Simulation summary

Within DFT (r2SCAN), Bi3SnCd2 [Imm2, No. 44] is found to have a volumetric mass density of 7.19 g cm⁻³, an E_compound − E_competing phases of 87 meV/atom, a cohesive energy of 1.95 eV/atom and a density of states at the Fermi energy of 0.28 per eV per atom. Cs2NiAs2 [Cmcm] (temperature: 600, doping: 20) was studied in DFT (r2SCAN), where its electron conductivity effective mass m*_c (n = 10²⁰ cm⁻³, T = 600 K) equals 1.05 mₑ, its n-type Fermi surface complexity factor N_v*K* at 10²⁰ cm⁻³ and 600 K equals 3.2, its maximum n-type power factor at 600 K (τ = 10 fs) equals 37.5 μW/(cm K²), its (S²σ)_max for electron doping along the highest-PF axis (CRTA, τ = 10 fs, T = 600 K) equals 72.6 μW/(cm K²), its n-type PF_best/PF_worst at 600 K and the optimal doping for the best axis equals 8.3 and its hole m*_cond at p = 10²⁰ cm⁻³ and 600 K equals 4.86 mₑ. BiTeI (bismuth telluroiodide) [P3m1, No. 156] was studied in DFT (PBE), where its mean atomic volume equals 43 Å³/atom. Within r²SCAN+rVV10, EuLi4Sb2 [R-3m, No. 166] (remark: the magnetic order is undecided) is found to have a site magnetic moment (max.) of 6.92 μ_B, a volume magnetization μ_0M of 0.52 T, an absolute DOS spin polarization at E_F of 100 % and an energy gain of the FM state over the most stable alternative spin configuration of 2 meV per magnetic atom. Within r²SCAN+U, KFe2InO5 [C2/c] is found to have a net magnetization of 0.0 Bohr magnetons per atom. Within DFT (PBE), ZnCa2As2 [Ibam, No. 72] is found to have a mean atomic volume of 24 Å³/atom. Within r²SCAN+U+rVV10 fit to orders, Monte Carlo, Tl2NiCoCl6 [P4/mmm] (transition: Néel) is found to have a Néel temperature from energy mapping of 284 K. Within DFT (r2SCAN), Ni5Co3Mn8 [Pm-3m, No. 221] is found to have a mean atomic volume of 12 Å³/atom.